compound; case; method; vanadium–nitrogen bond distance for the ammine ligand [Å]; shortest V–OH2 bond length [Å]; length of the longest vanadium–water bond [Å]
[V(NH3)(H2O)5]³⁺ in aqueous solution; octahedral, spin multiplicity 3; B3LYP-D4/C-PCM with no outer waters; 2.099; 2.008; 2.065